First-principles data

## LuPt₂Si₂ (space group Cmme, orthorhombic)
DFT-r2SCAN results
bulk modulus: 172 GPa

## UTc₂Si₂ (space group I4/mmm, tetragonal)
DFT-r2SCAN results
bulk modulus: 160 GPa

## ZrFeSi (space group Pnma), no spin
DFT-r2SCAN results
bulk modulus: 180 GPa

## KCu3O4 (space group P4/mmm)
r2SCAN+rVV10 results
bulk modulus: 68 GPa

## HfVF₆ (space group Fm3̄m, cubic)
DFT-PBE results
bulk modulus: 76 GPa

## TiCr₂Si₆ (space group C222, orthorhombic)
DFT-PBE results
bulk modulus: 173 GPa

## Ge₅As₄ (space group C2/m, monoclinic)
DFT-r2SCAN results
bulk modulus: 22 GPa

## CaAgBi (space group Pnma, orthorhombic)
r2SCAN+rVV10 results
bulk modulus: 52 GPa

## lead tellurite (space group P4₁, tetragonal)
DFT-r2SCAN results
bulk modulus: 36 GPa

## Sc₃Cu₄Ge₂ (space group P6̄2m, hexagonal), non-spin-polarized
DFT-r2SCAN results
bulk modulus: 114 GPa

## YNiC2 (space group Amm2)
DFT-r2SCAN results
bulk modulus: 166 GPa

## ScVAs₂Te₂ (space group Imm2, orthorhombic)
DFT-r2SCAN results
bulk modulus: 64 GPa